Calculated properties

Task: estimate the rev-vdW-DF2 result for Ru(0001) with subsurface interstitial N (nitrogen overlayer of 5.2 atoms/nm² (3 per cell), most loosely bound atom at its most stable interstitial site within a depth of 2.15 Å, others left adsorbed).
Answer: vibrational frequency of N in the fixed host (lowest of three modes) 567 cm⁻¹, vibrational frequency of N in the fixed host (middle of three modes) 575 cm⁻¹ and vibrational frequency of N in the fixed host (highest of three modes) 784 cm⁻¹

Task: estimate the PBEsol ΔSCF on r²SCAN+rVV10 geometries result for a surface O atom (bonded to Si, and to Zr of the adsorbate; 0.4 Å below the adsorbate-free surface's top heavy atom) beside the adsorbed product of the step O-Zr(C5H5)(NMe2)2* + H2O → O-Zr(C5H5)(NMe2)(OH)* + HNMe2 (earlier: ZrCp(NMe2)3 binds at O-H and loses NMe2 as HNMe2) on OH-terminated α-cristobalite SiO$_2$(101) bearing 4.9 single Si–OH groups per square nanometer (θ = 0.61 nm⁻²) (remark: its lab check passed, but had no case like this; the product may have lower forms).
Answer: core-level O 1s binding energy (from the vacuum level of the adsorbate-free surface, calibrated to one measured line) 536.51 eV and core-level O 1s binding-energy shift (relative to the substrate's own line) -1.43 eV

Q: What does r²SCAN+rVV10 on rescaled r²SCAN geometries give for migration of the boron interstitial in cubic TiC in Fm$\bar{3}$m, no. 225 (remark: not checked against measurements)?
A: The migration barrier for diffusion in three dimensions (without zero-point energy) is 1.33 eV and the migration barrier for diffusion in three dimensions (with zero-point energy from r2SCAN) is 1.33 eV.

Q: What does GGA-PBEsol give for the gold–vacancy pair (Vac$_{Ta}$–Au$_{Ta}$) in bcc Ta (in the most stable geometry along its diffusion pathway) (remark: this method missed its lab check)?
A: The relaxation volume is -9.5 Å³.

Task: estimate the HSE result for a silicon dangling bond (three carbon neighbors) with added fluorine near the interface between SiO$_2$ and the (11$\bar{2}$0) face of 4H-SiC (interface 1, 0.8 Å inside the 4H-SiC) (remark: one site in one model; the site was built around H, so may be tight; a lower structure may be missing; not checked against measurements).
Answer: passivation reaction energy (negative if exothermic) exchanging atoms with F2 molecules (Fermi level at mid-gap of 4H-SiC) -5.49 eV and passivation reaction energy (negative if exothermic) from HF, releasing 1/2 H2 (Fermi level at mid-gap of 4H-SiC) -2.59 eV

Task: estimate the PBE0-D3(BJ) on r²SCAN+rVV10 geometries result for the reaction Si-H + HF → Si-F + H2 of one molecule with one Si-H bond in a-SiCN:H with 21 at.% H (modeled as Si$_{46}$N$_{32}$C$_{26}$H$_{28}$) (cleavage of one 1.49 Å bond chosen for a low-lying transition state, between an attacked Si bonded to 1 H, 1 N and 2 C and a leaving H bonded to 1 Si) (remark: the glass is a bond-switching model; this glass's gap and easiest reactions may be those of defects; the highest of 2 saddles; a higher saddle may lie on the way).
Answer: calculated gap of the cell at Γ (at the transition state) 4.91 eV

Q: What does r²SCAN give for polar orthorhombic (Pca21) ZrO2 with Al on 6.25% of the cation sites and compensating vacancies on 1.56% of the O sites ((001) film at +1% biaxial strain, one quasi-random Zr30Al2O63 cell) (remark: not checked against measurements)?
A: The lattice constant a is 5.329 Å, the lattice constant b is 5.105 Å and the lattice constant c is 5.053 Å.

Task: estimate the ωB97M-V//ωB97X-D3(BJ) result for the gas-phase reaction e + GeCl$_2$(OH) → OH⁺ + GeCl$_2$ + 2e (remark: not checked against measurements).
Answer: thermochemical threshold energy at 0 K 15.11 eV

Task: estimate the RPBE//rev-vdW-DF2 result for the reaction Ti(CH3)2Cp2* → Ti(CH2)(CH3)Cp2* + H* on Al-terminated Al3Ti(110) (remark: this method puts whole depositions too far uphill).
Answer: reaction energy (each species adsorbed separately) 0.45 eV

Task: estimate the RPBE result for a chlorine-on-silicon substitution (Cl$_{Si}$) in orthorhombic TiSi$_2$ in Cmcm, no. 63 (Wyckoff 4c site of Si, shortest interatomic distance 2.51 Å (to Si)) (remark: not checked against measurements).
Answer: formation energy relative to that of Cl's most stable site (extreme Ti-rich limit, where a native defect costs no energy) 0.00 eV, formation energy relative to that of Cl's most stable site (extreme Si-rich limit, where a native defect costs no energy) 0.00 eV and formation energy relative to that of Cl's most stable site (chemical potentials midway between their two extremes) 0.00 eV

Q: What does r²SCAN+rVV10 give for a (110)-oriented SrTiO$_3$/LaAlO$_3$ perovskite superlattice (period: 2 + 2 cation planes, stress: zero, space group: P2/m) (remark: not checked against measurements)?
A: The effective coordination number of La is 11.2, the largest displacement of La from its ideal site is 0.06 Å, the mean bond length of Ti is 1.940 Å, the shortest bond of Ti is 1.930 Å, the effective coordination number of Ti is 6 and the largest displacement of Ti from its ideal site is 0.03 Å.

Q: What does transition-state theory on optB88-vdW//r²SCAN+rVV10 (no better than guessing on published processes) give for the initial uptake of bis(tert-butylimido)bis(dimethylamido)molybdenum after the inhibitor ethanol (100 Pa; a full layer wherever it stays) on pair of bare Mo(110) and, as its reference, amorphous SiO$_2$ with 4.1 OH/nm² (precursor partial pressure 10 Pa) (remark: r2SCAN+rVV10 missed its lab check on sticking probabilities; first steps on ideal surfaces, not a film's selectivity; one patch of a glass that a learned potential made; the limits are for a further step that takes 1 s or no time; the slab has a lower form; this approach missed its lab check on selectivity; uptake on Mo(110) is rough; uptake on SiO2 may be too high)?
A: The lower limit of log10 of the uptake rate on Mo(110) over that on SiO2 (150 °C) is -37.0, the lower limit of log10 of the uptake rate on Mo(110) over that on SiO2 (250 °C) is -32.1, the lower limit of log10 of the uptake rate on Mo(110) over that on SiO2 (350 °C) is -28.9, the upper limit of log10 of the uptake rate on Mo(110) over that on SiO2 (150 °C) is -20.9, the upper limit of log10 of the uptake rate on Mo(110) over that on SiO2 (250 °C) is -18.9 and the upper limit of log10 of the uptake rate on Mo(110) over that on SiO2 (350 °C) is -17.5.

Q: What does RPBE on r²SCAN geometries give for a manganese-on-aluminum substitution (Mn$_{Al}$) in cubic RuAl in Pm$\bar{3}$m, no. 221 (chemical potentials bounded by the elemental phases or spontaneous vacancy formation, competing compounds not considered) (remark: not checked against measurements)?
A: The solution energy (Ru-rich, Mn from bulk Mn) is -0.37 eV and the solution energy (Al-rich, Mn from bulk Mn) is 0.90 eV.

Q: What does r²SCAN+rVV10 give for a C atom (bonded to 3 H and C) of intact adsorbed EtOH on amorphous HfO2 with 6.7 OH per nm² (coverage 0.84 per nm²) (remark: one small patch, and a learned potential made the glass)?
A: The bond length C-H is 1.09 Å, the bond length C-C is 1.51 Å and the height above the adsorbate-free surface's top heavy atom is -0.3 Å.

Task: estimate the r²SCAN+rVV10 result for a pseudomorphic Re film on Cu(100).
Answer: biaxial misfit strain (positive if stretched) (against fcc (100) at the same volume per atom) -8.2 %

Task: estimate the LDA result for perovskite-phase AgTaO$_3$ (R$\bar{3}$c, stress-free, axes a$_{pc}$ ≤ b$_{pc}$ ≤ c$_{pc}$) (remark: this method missed its lab check).
Answer: lattice constant a 3.878 Å, lattice constant b 3.878 Å, lattice constant c 3.878 Å and volume per formula unit 58.26 Å³

Task: estimate the r²SCAN result for the asymmetric 26.5° grain boundary (7 -12 4)/(-13 -6 2) (Σ19) in bcc Mo.
Answer: excess volume per area 0.14 Å and shortest Mo-Mo distance 2.43 Å

Q: What does PBE0-D3(BJ) on r²SCAN+rVV10 geometries give for the reaction B-O + HF → B-F + H-O of one molecule with one B-O bond in BPSG dielectric containing three boron and two phosphorus atoms per 14 silicon atoms (represented by Si$_{28}$B$_6$P$_4$O$_{75}$) (for one 1.35 Å bond taken as typical, with O (linking 1 B and 1 Si at 142°) displaced from the attacked B (3-fold coordinated by O)) (remark: the glass is a bond-switching model)?
A: The calculated gap of the cell at Γ (before the molecule comes) is 7.81 eV, the calculated gap of the cell at Γ (with the molecule beside it, before it reacts) is 7.79 eV and the calculated gap of the cell at Γ (in the product) is 7.72 eV.

Q: What does PBE0-D3(BJ)//ωB97X-D3(BJ) give for the gas-phase dissociation WF6(PMe3) → WF6 + PMe3 (remark: not checked against measurements)?
A: The bond dissociation energy at 0 K is 0.69 eV.

Q: What does transition-state theory on optB88-vdW//r²SCAN+rVV10 give for (2,4-dimethylpentadienyl)(ethylcyclopentadienyl)ruthenium adsorbed on a full inhibitor layer of ethanol (bound by EtOH → C2H5O* + ½ H2; 6.7 per nm²), less one molecule per cell, on bare (100) face of TiN (1.78 nm² supercell, gas pressure 10 Pa) (remark: not checked against measurements; with estimated vibrations)?
A: The log10 of the equilibrium fractional coverage by the intact molecule, ignoring reactions (250 °C) is -7.1.

Q: What does rev-vdW-DF2 give for the reaction Ir(EtCp)(chd)* + O* → Ir(EtCp)* + cyclo[CH(O)CHCH2CH2CHCH]* on Ir(211) (chd: 1,3-cyclohexadiene) (remark: this method missed its lab check; the path may rise further; the barrier may be too low, as DFT didn't follow the whole path; a much lower path may exist; only an estimate, as no saddle converged)?
A: The activation barrier from the separately adsorbed reactants is 2.74 eV.

Q: What does RPBE give for the Σ17 (223)[1-10] symmetric tilt grain boundary in rock-salt HfN (remark: not checked against measurements; a lower structure may exist; may depend on the cell's size)?
A: The grain boundary energy is 1.440 J/m².

Task: estimate the PBE0-D3(BJ) result for the gas-phase reaction MgCp(NEtMe) → MgCp + NEtMe.
Answer: Mg-N distance to the leaving ligand in the reactant 1.904 Å, total Wiberg-Mayer bond order to the leaving ligand 0.42, relaxed force constant of the bond that breaks 252 N/m, Bader charge on the leaving ligand in the reactant -0.84 e and electronic dissociation energy to unrelaxed fragments 280 kJ/mol

Task: estimate the r²SCAN result for a hydrogen–vacancy defect pair (H$_{i}$–Vac$_{Ga}$) in GaP (lowest-energy configuration for each charge state) (remark: not checked against measurements).
Answer: relaxation volume (charge -2, Fermi level at the valence band top) -6.9 Å³, relaxation volume (charge -2, Fermi level at the conduction band bottom) -0.7 Å³, slope of the formation energy with tensile biaxial strain in the (001) plane (charge -2, Fermi level at the valence band top) 43 meV/%, slope of the formation energy with tensile strain under uniaxial stress along [110] (charge -2, Fermi level at the valence band top, minimum over orientations) 12 meV/% and slope of the formation energy with tensile strain under uniaxial stress along [110] (charge -2, Fermi level at the valence band top, maximum over orientations) 30 meV/%

Q: What does r²SCAN+rVV10 give for SiH$_2$Cl$_2$/fluorinated β-Ga$_2$O$_3$(010) (F_t 2.9 nm⁻², F_br 8.7 nm⁻²) (undissociated, 0.73 molecules/nm²) (remark: the surface is metastable, as it has a lower form; at best metastable, as a reacted form is lower in r2SCAN+rVV10)?
A: The net Bader charge on the adsorbate is 0.26 e and the vacuum level shift on adsorption is -0.54 eV.

Task: estimate the ωB97M-V/C-PCM//B3LYP-D4 result for the Si-O bond-breaking step for hydridosilsesquioxane (cluster model SiH$_3$-OSiH$_3$) reacting with HF$_2$⁻ in water (with 3 extra explicit water molecules and 1 M etchant, via an associative route) (remark: this method missed its lab check; the change with temperature is unreliable).
Answer: log10 of the Eyring rate per bond in s⁻¹ (80 °C, 1 mol/L of etchant) 2.0

Task: estimate the rev-vdW-DF2 result for gaseous Hf(C5H5)2(Me)Cl (from the crystal with space group P21/c, 4 formula units per primitive cell, hypothetical packing copied from the Zr analogue, an ordered model of a disordered crystal).
Answer: dipole moment 3.24 D, mean Hf-Cl bond length 2.394 Å and mean Hf-C bond length 2.486 Å

Q: What does B2GP-PLYP-D3(BJ)//ωB97X-D3(BJ) give for the formation of the CoCl(PH$_3$)⁺/Cl⁻ ion pair in electron collisions with free CoCl$_2$(PH$_3$) molecules (remark: not checked against measurements)?
A: The thermochemical threshold energy at 0 K is 7.47 eV.

Task: estimate the HSE06 ΔSCF on r²SCAN+rVV10 geometries result for an N atom (in C9H24HfN3; bonded to 2 C and Hf) of the adsorbed product of the step O-H* + Hf(NEtMe)4 → O-Hf(NEtMe)3* + HNEtMe on hydroxylated (111) surface of bixbyite-type In$_2$O$_3$ with a bridging OH coverage of 3.4 nm⁻² (θ = 0.56 nm⁻²) (remark: not checked against measurements; the product may have lower forms).
Answer: core-level N 1s binding-energy shift (relative to N bonded to 2 C and Hf in gaseous Hf(NEtMe)4) -1.52 eV

Q: What does r²SCAN+rVV10 give for an isolated slab with 5 metal-atom layers built from bulk P42/nmc ZrO$_2$ in the (101) orientation (indexed with a = 3.6 Å, b = 3.6 Å, c = 5.2 Å, (1×2) surface cell, unpassivated) (remark: this method missed its lab check)?
A: The change from the bulk in the spacing between cation layers 1 and 2 (counted from the surface, mean of both faces) is -1.4 % and the change from the bulk in the spacing between cation layers 2 and 3 (counted from the surface, mean of both faces) is -0.1 %.

Q: What does HISS give for interstitial O$_2$ in an amorphous In–Ga–Zn oxide with atomic ratio In:Ga:Zn = 1:1:4 (averaged over sites adjacent to voids, E$_F$ at the CBM, relative to O$_2$ gas) (remark: a learned potential made the glass; not checked against measurements, and a related check on crystals missed; without dispersion)?
A: The formation energy (charge 0) is 0.95 eV, the formation energy (charge -1) is -0.36 eV and the formation energy (charge -2) is -1.16 eV.

Q: What does PBE0-D3(BJ)//ωB97X-D3(BJ) give for the gas-phase dissociative ionization e⁻ + CuMe2 → CuMe + CH3⁺ + 2 e⁻ (remark: not checked against measurements; the double hybrid and the other functionals disagree)?
A: The thermochemical threshold energy at 0 K is 11.26 eV.